{"formula": "B₂CaRh₂", "sg": "#70", "case": "relaxed using the r2SCAN functional, a the shortest axis and c the longest", "xc": "HSE06 hybrid DFT", "specific Sharvin conductance, (001) plane [×10¹⁵ S/m²]": 0.0950, "specific Sharvin conductance, (100) plane [×10¹⁵ S/m²]": 0.164, "specific Sharvin conductance, (010) plane [×10¹⁵ S/m²]": 0.176, "specific Sharvin conductance, (110) plane [×10¹⁵ S/m²]": 0.170, "specific Sharvin conductance, (101) plane [×10¹⁵ S/m²]": 0.161, "specific Sharvin conductance, (011) plane [×10¹⁵ S/m²]": 0.155}
{"formula": "Ba2MgIr4Ge4", "sg": "Cmcm", "case": "r2SCAN structure, axes b < a < c", "xc": "LAK", "specific Sharvin conductance, (001) plane [×10¹⁵ S/m²]": 0.276, "specific Sharvin conductance, (100) plane [×10¹⁵ S/m²]": 0.264, "specific Sharvin conductance, (010) plane [×10¹⁵ S/m²]": 0.0826, "specific Sharvin conductance, (110) plane [×10¹⁵ S/m²]": 0.159, "specific Sharvin conductance, (101) plane [×10¹⁵ S/m²]": 0.272, "specific Sharvin conductance, (011) plane [×10¹⁵ S/m²]": 0.161}
{"formula": "MnP-type IrSi", "sg": "#62", "xc": "HSE06 hybrid DFT", "remark": "not checked against measurements; the lattice has imaginary phonons at 295 K in one or more functionals", "specific Sharvin conductance, (001) plane [×10¹⁵ S/m²]": 0.298, "specific Sharvin conductance, (100) plane [×10¹⁵ S/m²]": 0.163, "specific Sharvin conductance, (010) plane [×10¹⁵ S/m²]": 0.674, "specific Sharvin conductance, (110) plane [×10¹⁵ S/m²]": 0.587, "specific Sharvin conductance, (101) plane [×10¹⁵ S/m²]": 0.222, "specific Sharvin conductance, (011) plane [×10¹⁵ S/m²]": 0.623}
{"formula": "NbNiTe5", "sg": "Cmcm", "case": "r2SCAN structure, axes a < b < c", "xc": "LAK", "remark": "without dispersion, so weakly bound layers or chains may lie too far apart", "specific Sharvin conductance, (111) plane [×10¹⁵ S/m²]": 0.271}
{"formula": "Pt2ZrIn", "sg": "Fm-3m", "case": "r2SCAN structure", "xc": "LAK", "remark": "the lattice has imaginary phonons at 295 K in one or more functionals", "specific Sharvin conductance, (001) plane [×10¹⁵ S/m²]": 0.685, "specific Sharvin conductance, (110) plane [×10¹⁵ S/m²]": 0.751, "specific Sharvin conductance, (111) plane [×10¹⁵ S/m²]": 0.807}
{"formula": "C₇Re₂Sc₅", "sg": "#65", "case": "geometry optimized at the r²SCAN level, axis convention c < a < b", "xc": "HSE06 hybrid DFT", "specific Sharvin conductance, (111) plane [×10¹⁵ S/m²]": 0.284}
{"formula": "La₃Sn₄", "sg": "#63", "case": "relaxed using the r2SCAN functional, a the shortest axis and c the longest", "xc": "DFT (PBEsol)", "specific Sharvin conductance, (001) plane [×10¹⁵ S/m²]": 0.231, "specific Sharvin conductance, (100) plane [×10¹⁵ S/m²]": 0.215, "specific Sharvin conductance, (010) plane [×10¹⁵ S/m²]": 0.164, "specific Sharvin conductance, (110) plane [×10¹⁵ S/m²]": 0.213, "specific Sharvin conductance, (101) plane [×10¹⁵ S/m²]": 0.219, "specific Sharvin conductance, (011) plane [×10¹⁵ S/m²]": 0.186}
{"formula": "Ge₄Na₃Pt₄", "sg": "#217", "case": "at the r2SCAN equilibrium geometry", "xc": "r2SCAN+SOC", "specific Sharvin conductance, (001) plane [×10¹⁵ S/m²]": 0.273, "specific Sharvin conductance, (110) plane [×10¹⁵ S/m²]": 0.274, "specific Sharvin conductance, (111) plane [×10¹⁵ S/m²]": 0.286}
{"formula": "La5RuPb3", "sg": "P63/mcm", "case": "r2SCAN structure", "xc": "HSE06 hybrid DFT", "specific Sharvin conductance, (0001) plane [×10¹⁵ S/m²]": 0.304, "specific Sharvin conductance, (10-10) plane [×10¹⁵ S/m²]": 0.131, "specific Sharvin conductance, (11-20) plane [×10¹⁵ S/m²]": 0.133, "specific Sharvin conductance, (10-11) plane [×10¹⁵ S/m²]": 0.246}
{"formula": "GaHfNi₂", "sg": "#225", "case": "at the r2SCAN equilibrium geometry", "xc": "DFT (PBEsol)", "specific Sharvin conductance, (001) plane [×10¹⁵ S/m²]": 0.682, "specific Sharvin conductance, (110) plane [×10¹⁵ S/m²]": 0.747, "specific Sharvin conductance, (111) plane [×10¹⁵ S/m²]": 0.799}
{"formula": "In₃Ir", "sg": "#62", "case": "geometry optimized at the r²SCAN level, axis convention c < a < b", "xc": "r2SCAN meta-GGA", "specific Sharvin conductance, (111) plane [×10¹⁵ S/m²]": 0.345}
{"formula": "epsilon1-Cu₃Ge", "sg": "#59", "case": "geometry optimized at the r²SCAN level, axis convention a < c < b", "xc": "r2SCAN meta-GGA", "specific Sharvin conductance, (111) plane [×10¹⁵ S/m²]": 0.794}
{"formula": "cubic CTi", "case": "at the r2SCAN equilibrium geometry", "xc": "DFT (PBEsol)", "specific Sharvin conductance, (001) plane [×10¹⁵ S/m²]": 0.304, "specific Sharvin conductance, (110) plane [×10¹⁵ S/m²]": 0.319, "specific Sharvin conductance, (111) plane [×10¹⁵ S/m²]": 0.328}
{"formula": "Zr2Si", "sg": "I4/mcm", "case": "r2SCAN structure", "xc": "r2SCAN meta-GGA", "specific Sharvin conductance, (001) plane [×10¹⁵ S/m²]": 0.524, "specific Sharvin conductance, (100) plane [×10¹⁵ S/m²]": 0.295, "specific Sharvin conductance, (110) plane [×10¹⁵ S/m²]": 0.291, "specific Sharvin conductance, (101) plane [×10¹⁵ S/m²]": 0.460, "specific Sharvin conductance, (111) plane [×10¹⁵ S/m²]": 0.422}
{"formula": "Nb3Te4", "sg": "P63/m", "case": "r2SCAN structure", "xc": "LAK", "remark": "without dispersion, so weakly bound layers or chains may lie too far apart", "specific Sharvin conductance, (0001) plane [×10¹⁵ S/m²]": 0.298, "specific Sharvin conductance, (10-10) plane [×10¹⁵ S/m²]": 0.0409, "specific Sharvin conductance, (11-20) plane [×10¹⁵ S/m²]": 0.0406, "specific Sharvin conductance, (10-11) plane [×10¹⁵ S/m²]": 0.277}
{"formula": "Hf₂S", "sg": "#194", "case": "at the r2SCAN equilibrium geometry", "xc": "HSE06 hybrid DFT", "specific Sharvin conductance, (0001) plane [×10¹⁵ S/m²]": 0.233, "specific Sharvin conductance, (10-10) plane [×10¹⁵ S/m²]": 0.274, "specific Sharvin conductance, (11-20) plane [×10¹⁵ S/m²]": 0.277, "specific Sharvin conductance, (10-11) plane [×10¹⁵ S/m²]": 0.277}
{"formula": "CuLi₂Sn₂", "sg": "#141", "case": "at the r2SCAN equilibrium geometry", "xc": "LAK", "specific Sharvin conductance, (001) plane [×10¹⁵ S/m²]": 0.392, "specific Sharvin conductance, (100) plane [×10¹⁵ S/m²]": 0.460, "specific Sharvin conductance, (110) plane [×10¹⁵ S/m²]": 0.463, "specific Sharvin conductance, (101) plane [×10¹⁵ S/m²]": 0.461, "specific Sharvin conductance, (111) plane [×10¹⁵ S/m²]": 0.463}
{"formula": "NbNiAs", "sg": "Pnma", "case": "r2SCAN structure, axes b < a < c", "xc": "r2SCAN meta-GGA", "specific Sharvin conductance, (001) plane [×10¹⁵ S/m²]": 0.160, "specific Sharvin conductance, (100) plane [×10¹⁵ S/m²]": 0.152, "specific Sharvin conductance, (010) plane [×10¹⁵ S/m²]": 0.149, "specific Sharvin conductance, (110) plane [×10¹⁵ S/m²]": 0.152, "specific Sharvin conductance, (101) plane [×10¹⁵ S/m²]": 0.163, "specific Sharvin conductance, (011) plane [×10¹⁵ S/m²]": 0.152}
{"formula": "LuNiC2", "sg": "Amm2", "xc": "LAK", "remark": "not checked against measurements; the lattice has imaginary phonons at 295 K in one or more functionals", "specific Sharvin conductance, (001) plane [×10¹⁵ S/m²]": 0.155, "specific Sharvin conductance, (100) plane [×10¹⁵ S/m²]": 0.584, "specific Sharvin conductance, (010) plane [×10¹⁵ S/m²]": 0.265, "specific Sharvin conductance, (110) plane [×10¹⁵ S/m²]": 0.469, "specific Sharvin conductance, (101) plane [×10¹⁵ S/m²]": 0.509, "specific Sharvin conductance, (011) plane [×10¹⁵ S/m²]": 0.230}
{"formula": "C₃La₂", "sg": "#220", "case": "at the r2SCAN equilibrium geometry", "xc": "LAK", "specific Sharvin conductance, (001) plane [×10¹⁵ S/m²]": 0.147, "specific Sharvin conductance, (110) plane [×10¹⁵ S/m²]": 0.146, "specific Sharvin conductance, (111) plane [×10¹⁵ S/m²]": 0.146}
{"formula": "LiRuGa2", "sg": "Fm-3m", "xc": "RPBE", "remark": "not checked against measurements", "specific Sharvin conductance, (001) plane [×10¹⁵ S/m²]": 0.847, "specific Sharvin conductance, (110) plane [×10¹⁵ S/m²]": 0.836, "specific Sharvin conductance, (111) plane [×10¹⁵ S/m²]": 0.830, "average Sharvin conductance per unit area over all plane orientations [×10¹⁵ S/m²]": 0.840}
{"formula": "B₄Rh₅Sr₂", "sg": "#69", "case": "relaxed using the r2SCAN functional, a the shortest axis and c the longest", "xc": "LAK", "specific Sharvin conductance, (111) plane [×10¹⁵ S/m²]": 0.394}
{"formula": "LuPtSi", "sg": "#62", "case": "r²SCAN geometry, b < a < c setting", "xc": "r2SCAN+SOC", "specific Sharvin conductance, (001) plane [×10¹⁵ S/m²]": 0.295, "specific Sharvin conductance, (100) plane [×10¹⁵ S/m²]": 0.311, "specific Sharvin conductance, (010) plane [×10¹⁵ S/m²]": 0.592, "specific Sharvin conductance, (110) plane [×10¹⁵ S/m²]": 0.522, "specific Sharvin conductance, (101) plane [×10¹⁵ S/m²]": 0.308, "specific Sharvin conductance, (011) plane [×10¹⁵ S/m²]": 0.539}
{"formula": "Ca2Pd3Ge", "sg": "R-3m", "xc": "LAK", "remark": "not checked against measurements", "specific Sharvin conductance, (0001) plane [×10¹⁵ S/m²]": 0.372, "specific Sharvin conductance, (10-10) plane [×10¹⁵ S/m²]": 0.250, "specific Sharvin conductance, (11-20) plane [×10¹⁵ S/m²]": 0.252, "specific Sharvin conductance, (10-11) plane [×10¹⁵ S/m²]": 0.265, "average Sharvin conductance per unit area over all plane orientations [×10¹⁵ S/m²]": 0.300}